{"compound": "cubic pyrochlore cadmium pyroniobate", "method": "HSE06 hybrid DFT", "computed energy band gap [eV]": 3.55}
{"compound": "orthorhombic barium titanium oxide Ba4Ti3O10", "space_group": "Fmm2", "method": "HSE06 hybrid DFT", "computed energy band gap [eV]": 3.72}